Simulation summary

Ge incorporated on the B sublattice (Ge_B) in orthorhombic Al3 B1 N4 (#36) (1-in-8 replacement) was studied in DFT-PBEsol (remark: doubtful: it includes the strain energy of another functional's geometry), where its energy of substitution equals 3.07 eV.
Sb incorporated on the Si sublattice (Sb_Si) (next to 4 Sn) in trigonal ordered Sn₀.₅Ge₀.₂₅Si₀.₂₅ (#156) (1-in-8 replacement) was studied in AM05 (remark: doubtful: it includes the strain energy of another functional's geometry), where its energy of substitution equals 0.28 eV.